Computed values

We ran rev-vdW-DF2 on an ordered monolayer of the sulfonic acid C8H18O3S (R-SO3H → RSO3* + ½ H2, R = octyl) on bare Ni(111) (4.81 molecules per nm², 1 per cell) (remark: not checked against measurements; uncertain by about 0.2 μB) and found that its coating-induced spin moment change of the ferromagnetic slab is 0.3 μB per molecule.